Computed values

r2SCAN on r2SCAN+rVV10 geometries run on clean (100) surface of copper, surface Cu atom (bonded to 8 Cu, and to C of the adsorbate; level with the adsorbate-free surface's top heavy atom; one of 4 alike) beside reacted W(CO)6 (split into C5O5W (on Cu) and CO (on Cu)), adsorbate coverage of 0.99 per nm² (remark: other products may be lower) finished: initial-state Bader charge of Cu (no core hole) = 0.12 e, Bader charge on Cu in the core-hole state, including the charge of the hole = 0.58 e